First-principles data

| formula | symmetry | case | method | remark | surface energy per unit area [J/m²] |
|---|---|---|---|---|---|
| (100)-oriented TiVO₄ surface | P4̄2₁m | 6.8 Å thick | DFT-PBEsol | - | 0.79 |
| (110)-oriented full-Heusler TiCo₂Sn surface | - | 8.5 Å thick | DFT-r2SCAN | doubtful: it includes the strain energy of another functional's geometry | 2.01 |